Q: What does DFT (PBE) give for NaInGeS4 (P63)?
A: The CBM effective mass is 0.20 m_0.